DFT results

Compound, Space group, Case, Method, Remark, Result, experiment
gaseous W(C6H6)(CO)3, -, name: (benzene)tricarbonyltungsten, ωB97M-V without VV10//ωB97X-D3(BJ), not checked against measurements, electronic contribution to the mean static polarizability 23.0 Å^3, -
InF3 (01-12), -, "reaction In(HCOO)2* + F* + HCOOH(g) → In(HCOO)3* + HF(g) at a top In atom (originally bonded to 6 F), surface unit cell of 1.17 nm²", r2SCAN+rVV10, not checked against measurements; a state may be metastable, ligand-uptake reaction energy 0.10 eV, -
zinc blende Al0.75Sc0.25N with Y on 8.33% of the cation sites, -, "stress-free, one quasi-random Al32Sc12Y4N48 cell", r2SCAN+rVV10, -, volume per cation site 23.72 Å^3, -
the aqueous equilibrium [Zr(O2)(OH)2(H2O)2] + H2O2 ⇌ [Zr(O2)2(H2O)4], -, "ligand, in any protonation state: peroxide", DLPNO-CCSD(T)/CBS//B3LYP-D4 plus ωB97M-V/SMD solvation with no outer waters, "not checked against measurements, and ωB97M-V/SMD's mean absolute error on binding constants is 8.1 log units", log_10 K (25 °C) 3.5, -
the aqueous cleavage of the Si-Cl bond of Si(OSiH3)2(OH)-Cl (a cluster model of SiO2 with leftover Cl) by HF2⁻, -, "3 further explicit waters, etchant at 1 mol/L, direct path with no adduct", B3LYP-D4/C-PCM, this method missed its lab check, free-energy increase ΔG at 25 °C between the two states identified by ωB97M-V as setting the barrier 48.5 kJ mol⁻¹, -
platinum monosilicide (PtSi), "Pnma, #62", "(011) facet, outer planes as cut: Pt2/Pt2/Si2/Si2 at depths of 0.0/0.4/1.2/2.2 Å, axes: 5.7 × 3.6 × 6.0 Å", rev-vdW-DF2, not checked against measurements, workfunction 5.2 eV, PtSi (Pnma): work function = 4.97 eV
fluorinated (-111) surface of monoclinic HfO2 with 18.3 F atoms per nm², -, "reaction Hf* + 4 F* + Sn(acac)2(g) → Hf vacancy + HfF3(acac)(g) + SnF(acac)(g) at a top Hf atom (originally bonded to already come out onto the surface, 6.3 Å from its site, and has 6 F), reconstructed surface, 1.31 nm² cell", r2SCAN+rVV10, "this method missed its lab check on which materials etch; the surface has many rebuilt forms, and lower ones may exist; the surface is metastable, as it has a lower form", overall reaction energy per removed atom 2.32 eV, -
Rh2Si-terminated MnP-type RhSi(101) / 7.7 Cl atoms per nm² / Rh2Si-terminated MnP-type RhSi(101) junction, -, "order bottom → top, close-packed rows parallel, leads in twin relation", r²SCAN, an idealized interface, "mean Bader partial charge of Cl in the interlayer -0.61 e; min. Cl-Si interatomic distance, d_min 2.18 Å; min. Cl-Rh interatomic distance, d_min 2.43 Å", -
atomic O adsorbed on Mo/Si-terminated tetragonal MoSi2(110), -, -, r2SCAN+rVV10//rev-vdW-DF2, the same calculation in rev-vdW-DF2 missed its lab check, "formation energy (reference species: H2O(g), H2(g)) -1.03 eV", -
F interstitial at the asymmetric 70° (10 -6 -4 1)/(8 -6 -2 -9) grain boundary in hcp Ru, -, "ML-potential energy ranking 57 of 79 (1 = lowest energy), solute loading 0.99 atoms per nm²", GGA-PBEsol, not checked against measurements; it moved off that site as it relaxed, segregation energy relative to the most stable bulk Ru site (negative = bound) -2.49 eV, -
"AlCl3 adsorbed on TiN(111), with a full layer of NH in the places of the next N", -, "coverage 1.08 per nm², intact", r2SCAN+rVV10, "not checked against measurements; an idealized termination; counts from the monomer, though the vapour can be largely dimers; a bond of the surface opens", adsorption energy (negative if bound) -2.37 eV, -
zinc blende Ga0.75Sc0.25N doped with 8.33% La on the cation sites, -, "zero pressure, one Ga32Sc12La4N48 SQS", r2SCAN+rVV10, not checked against measurements, lattice constant a 4.668 Å, -
gaseous TaFCl3⁻, -, "singlet, anion of: trichlorofluorotantalum", B2GP-PLYP-D3(BJ)//ωB97X-D3(BJ), -, triplet energy relative to the singlet (without ZPE) 0.28 eV, -
Pb-doped polar orthorhombic ZrO2 (Pca2₁) with Pb on 3.12% of cation sites and charge-compensating vacancies on 1.56% of O sites, -, "mechanically free, single Zr31PbO63 SQS, monodomain, long axis as 1, polarization as 3, sign of P taken from the fluorite reference", HSE, not checked against measurements, C44 85 GPa; C55 76 GPa; C66 110 GPa, -
the gas-phase reaction RuF5 → RuF4 + F, -, -, a collision-limit estimate on r2SCAN-D4//PBE0-D3(BJ), not checked against measurements, log10 of the upper limit to the high-pressure-limit rate constant (s⁻¹) at 200 °C -15.4; log10 of the upper limit to the high-pressure-limit rate constant (s⁻¹) at 300 °C -9.7; log10 of the upper limit to the high-pressure-limit rate constant (s⁻¹) at 400 °C -5.8, -
"Mg-doped polar orthorhombic (Pca2_1) Hf0.5Zr0.5O2 with Mg on 3.12% of cation sites, compensating vacancies on 1.56% and uncompensated vacancies on 3.12% of the O sites", -, "zero pressure, one Zr16Hf15MgO61 SQS", HSE, not checked against measurements, theoretical energy gap (counting any defect levels) 2.4 eV, -